Pb<sub>2</sub>HgS<sub>3</sub> [C2/m, No. 12], (100) surface, 12.0 Å film; HISS+SOC; ionization energy 5.34 eV
Mg<sub>2</sub>CdZn<sub>2</sub>Te<sub>5</sub> [I-4m2, No. 119], (100) surface, 4.4 Å film; TM; ionization energy 5.55 eV